Computed values

Task: estimate the DFT-HSE06 result for Zn on Si's site next to interstitial Li in diamond cubic Si in Fd-3m (in its lowest form at each charge).
Answer: transition level above valence band (0/-1) 0.25 eV, pressure coefficient of the transition level's height above the valence band (0/-1) -5 meV/GPa and pressure coefficient of the transition level's depth below the conduction band (0/-1) -12 meV/GPa

Task: estimate the dielectric-dependent range-separated hybrid r2SCAN result for O2 on Se's site in free-standing monolayer 1T-ZrSe2 (remark: a shallow level, mostly set by the cell's size; depends on the cell's size; one charge is never the lowest in HSE06 (negative U); such values missed their lab check).
Answer: transition level above valence band (-1/-2) 0.74 eV, transition level below conduction band (-1/-2) 1.08 eV and transition level relative to the vacuum level (-1/-2) -5.75 eV

Q: What does r2SCAN+rVV10 with HSE06 band edges + a hydrogenic model with r2SCAN's band mass give for a K-on-Sn substitution (K_Sn) in alpha-SnO in P4/nmm (remark: an unsure finite-size correction; this method missed its lab check)?
A: The transition level above valence band (0/-1) is 0.11 eV and the transition level below conduction band (0/-1) is 0.16 eV.

Task: estimate the DFT-HSE06 result for an interstitial Ni atom (Ni_i) in cubic CaF2 (remark: a lower state may be missing; less sure for a partly filled d or f shell; the host's gap may be too narrow; the guest may have taken a host atom's site; this method missed its lab check).
Answer: transition level above valence band (0/-1) 8.17 eV, transition level below conduction band (0/-1) 1.27 eV, transition level above valence band (-1/-2) 8.66 eV and transition level below conduction band (-1/-2) 0.79 eV

Q: What does DD-RSH-CAM give for Mg on Pb's site in PbZrO3 in Pbam (on the 4g site with 4 O neighbours at a mean 2.50 Å) (remark: the carriers may be the host's own)?
A: The transition level above valence band (+2/0) is 0.80 eV, the transition level below conduction band (+2/0) is 3.57 eV, the transition level above valence band (0/-2) is 3.83 eV and the transition level below conduction band (0/-2) is 0.54 eV.

Task: estimate the DFT-HSE06 result for interstitial Ta in β-Ga2O3 in C2/m (remark: a lower state may be missing; spin-orbit coupling matters here, and is left out; less sure for a partly filled d or f shell; an unsure finite-size correction; the host's gap may be too narrow; this method missed its lab check).
Answer: transition level above valence band (+5/+3) 2.94 eV and transition level below conduction band (+5/+3) 1.29 eV

Task: estimate the DD-r2SCAN result for a Fe-on-La substitution (Fe_La) in hexagonal La2O3 (lowest-energy configuration for each charge state) (remark: not checked against measurements).
Answer: transition level above valence band (+1/0) 1.22 eV, pressure coefficient of the transition level's height above the valence band (+1/0) -6 meV/GPa and pressure coefficient of the transition level's depth below the conduction band (+1/0) 9 meV/GPa

Task: estimate the DD-RSH-CAM result for an interstitial H atom (H_i) in Aurivillius-phase SrBi2Ta2O9 in Cmc21 (remark: a lower state may be missing; this method missed its lab check).
Answer: transition level above valence band (+1/-1) 4.35 eV and transition level below conduction band (+1/-1) 0.12 eV

Q: What does DFT-HSE06 give for an interstitial H atom paired with a Hf-on-Si substitution (H_i–Hf_Si) in quartz (SiO2) in P3221 (M_tot = 0 μ_B at q = +1, M_tot = 1 μ_B at q = 0) (remark: one charge is never the lowest (negative U))?
A: The transition level above valence band (+1/0) is 5.72 eV and the transition level below conduction band (+1/0) is 2.10 eV.

Q: What does DFT-HSE06 give for O on C's site next to P on C's site in 4H-SiC in P63mc (in its lowest form at each charge) (remark: the pair may not be bound; its two charges lie on unlike sites or axes; not checked against measurements)?
A: The transition level above valence band (+3/+1) is 1.26 eV, the pressure coefficient of the transition level's height above the valence band (+3/+1) is 5 meV/GPa and the pressure coefficient of the transition level's depth below the conduction band (+3/+1) is -3 meV/GPa.

Task: estimate the DFT-r2SCAN result for a Zr vacancy defect (Vac_Zr) in monoclinic ZrO2 in P21/c (M_tot = 1 μ_B at q = -3, M_tot = 0 μ_B at q = -4) (remark: one charge is never the lowest (negative U); this method missed its lab check).
Answer: transition level above valence band (-3/-4) 1.06 eV and transition level below conduction band (-3/-4) 3.10 eV

Task: estimate the r2SCAN with HSE06 band edges result for an interstitial W atom (W_i) in monoclinic HfO2 (remark: a lower state may be missing; spin-orbit coupling matters here, and is left out; less sure for a partly filled d or f shell; an unsure finite-size correction; the host's gap may be too narrow).
Answer: transition level above valence band (+6/+5) 0.96 eV, transition level below conduction band (+6/+5) 4.72 eV, transition level above valence band (+3/+2) 3.03 eV and transition level below conduction band (+3/+2) 2.66 eV

Q: What does DFT-HSE06 give for a vacancy of Al next to a vacancy of N in wurtzite AlN in P63mc (in its lowest form at each charge) (remark: not checked against measurements)?
A: The transition level above valence band (0/-1) is 2.32 eV, the pressure coefficient of the transition level's height above the valence band (0/-1) is -24 meV/GPa and the pressure coefficient of the transition level's depth below the conduction band (0/-1) is 68 meV/GPa.

Task: estimate the DFT-HSE06 result for interstitial Ta in alpha-AlF3 in R-3c (remark: a lower state may be missing; spin-orbit coupling matters here, and is left out; less sure for a partly filled d or f shell; the host's gap may be too narrow; this method missed its lab check).
Answer: transition level above valence band (+4/+3) 3.34 eV, transition level below conduction band (+4/+3) 7.20 eV, transition level above valence band (+3/+2) 4.73 eV, transition level below conduction band (+3/+2) 5.80 eV, transition level above valence band (+2/+1) 6.22 eV and transition level below conduction band (+2/+1) 4.32 eV

Q: What does HSE06 + a hydrogenic model with r2SCAN's band mass give for a Na-on-Ge substitution (Na_Ge) in zinc-blende Ge0.5Si0.5 (remark: not converged with the cell's size)?
A: The transition level above valence band (0/-1) is 0.03 eV and the transition level below conduction band (0/-1) is 1.06 eV.

Q: What does dielectric-dependent range-separated hybrid r2SCAN give for Ge_W in free-standing monolayer 2H-WSe2 (remark: such values missed their lab check)?
A: The transition level above valence band (-1/-2) is 2.16 eV, the transition level below conduction band (-1/-2) is 0.41 eV and the transition level relative to the vacuum level (-1/-2) is -3.60 eV.

Q: What does r2SCAN with HSE06 band edges give for a Ru-on-Al substitution (Ru_Al) in cubic AlAs (remark: less sure for a partly filled d or f shell)?
A: The transition level above valence band (+1/0) is 1.02 eV, the transition level below conduction band (+1/0) is 1.07 eV, the transition level above valence band (0/-1) is 1.63 eV and the transition level below conduction band (0/-1) is 0.46 eV.

Task: estimate the r2SCAN with HSE06 band edges result for a Mn-on-Al substitution (Mn_Al) in sapphire (Al2O3) (remark: less sure for a partly filled d or f shell; the host's gap may be too narrow; this method missed its lab check).
Answer: transition level above valence band (+1/0) 3.29 eV, transition level below conduction band (+1/0) 4.82 eV, transition level above valence band (0/-1) 4.26 eV and transition level below conduction band (0/-1) 3.85 eV

Task: estimate the DFT-HSE06 result for Cu on Sr's site in cubic SrTiO3 in Pm-3m (remark: less sure for a partly filled d or f shell; the host's gap is unsure; this method missed its lab check).
Answer: transition level above valence band (+1/0) 1.02 eV, transition level below conduction band (+1/0) 2.31 eV, transition level above valence band (0/-1) 2.54 eV and transition level below conduction band (0/-1) 0.79 eV

Task: estimate the DD-RSH-CAM result for a P-on-Mg substitution (P_Mg) in sellaite (MgF2) (remark: the host's gap may be too wide).
Answer: transition level above valence band (-1/-2) 10.79 eV, transition level below conduction band (-1/-2) 3.42 eV, transition level above valence band (-2/-3) 11.98 eV and transition level below conduction band (-2/-3) 2.23 eV

Q: What does DFT-HSE06 give for Cu adatom on a freestanding 2H-MoS2 monolayer (remark: such values missed their lab check)?
A: The transition level above valence band (+1/0) is 1.57 eV, the transition level below conduction band (+1/0) is 0.65 eV and the transition level relative to the vacuum level (+1/0) is -4.80 eV.

Task: estimate the DD-RSH-CAM result for a Re-on-Mo substitution (Re_Mo) in 2H-MoSe2 (remark: spin-orbit coupling matters here, and is left out; less sure for a partly filled d or f shell; a charge may not be stable).
Answer: transition level above valence band (0/-1) 1.32 eV and transition level below conduction band (0/-1) 0.06 eV

Task: estimate the DFT-r2SCAN result for interstitial O in amorphous In-Zn oxide (In:Zn = 5:1) (at a site where it rests at charge 0 as a peroxide ion, with O bonded to Zn at 1.95 Å, In at 2.36 Å, and O bonded to Zn at 2.12 Å, In at 2.15 Å) (remark: a learned potential made the glass; not checked against measurements, and a related check on crystals missed; one site in one model).
Answer: transition level above valence band (0/-2) 0.63 eV

Q: What does DD-RSH-CAM give for an As-on-O substitution (As_O) in ordered Hf0.5Zr0.5O2 in P-1 (ordered alloy, Wyckoff 2i, site environment 1 Hf + 2 Zr + 1 O, d_avg = 2.20 Å) (remark: an unsure finite-size correction; this method missed its lab check)?
A: The transition level above valence band (+5/+3) is 2.68 eV and the transition level below conduction band (+5/+3) is 3.84 eV.